Simulation summary

BiSbS3 (space group No. 160), two-dimensional crystal, 3 layers | GLLB-SC | computed direct band gap: 1.030 eV
ordered In0.5Ga0.5As0.5Sb0.5 (space group No. 156) | B3LYP | computed direct band gap: 0.631 eV